{"compound": "ScPtAu2", "space_group": "I-4m2", "method": "r2SCAN", "mean atoms-in-molecules (AIM) basin volume for Sc [Å^3]": 9.8, "mean atoms-in-molecules (AIM) basin volume for Pt [Å^3]": 19.8, "mean atoms-in-molecules (AIM) basin volume for Au [Å^3]": 19.2}
{"compound": "Zr₃NiIr₂Ga₃", "space_group": "P-62m", "method": "r2SCAN", "mean atoms-in-molecules (AIM) basin volume for Zr [Å^3]": 13.2, "mean atoms-in-molecules (AIM) basin volume for Ni [Å^3]": 15.3, "mean atoms-in-molecules (AIM) basin volume for Ir [Å^3]": 23.5, "mean atoms-in-molecules (AIM) basin volume for Ga [Å^3]": 15.9}